DFT results

Q: What does DFT (r2SCAN) give for an As vacancy near the interface of Al2O3 on As-terminated GaAs(001) (0.7 Å into the GaAs from interface 1, the upper As-terminated (001) face of GaAs against Al2O3) (remark: one site in one model; one charge is only metastable; the defect moves or rebonds away from this site; includes a wider rearrangement of the stack; the same calculation in HSE06 missed its lab check)?
A: The transition level above valence band of GaAs (+1/0) is -0.22 eV.

Task: estimate the DFT (r2SCAN) result for As-vacancy defect near the interface between HfO$_{2}$ and GaAs(110) (depth 3.1 Å into GaAs from interface 1 (top GaAs(110)/HfO$_{2}$ interface), bonded to 4 Ga) (remark: one site in one model; the defect moves or rebonds away from this site; the same calculation in HSE06 missed its lab check).
Answer: transition level above valence band of GaAs (+1/-1) 0.35 eV

Task: estimate the DFT (r2SCAN) result for P vacancy near the interface of coherently strained In$_{0.5}$Ga$_{0.5}$P on GaAs(001) (0.7 Å into In$_{0.5}$Ga$_{0.5}$P from interface 1, local environment 3 Ga + 1 In) (remark: one site in one model; the same calculation in HSE06 missed its lab check).
Answer: transition level above valence band of GaAs (+1/0) 0.36 eV

Q: What does hybrid DFT (HSE06) give for an As vacancy near the interface of pseudomorphic Al0.25Ga0.75As on GaAs(001) (2.1 Å into the Al0.25Ga0.75As from interface 1, at a site bonded to 1 Al + 3 Ga) (remark: one site in one model; a metastable level; not converged with the cell's size; this method missed its lab check)?
A: The transition level above valence band of GaAs (0/-1) is 0.62 eV, the transition level below conduction band of GaAs (0/-1) is 0.62 eV, the transition level above valence band of Al0.25Ga0.75As (0/-1) is 0.76 eV, the transition level below conduction band of Al0.25Ga0.75As (0/-1) is 0.81 eV, the transition level above valence band of GaAs (-1/-2) is 1.15 eV and the transition level below conduction band of GaAs (-1/-2) is 0.10 eV.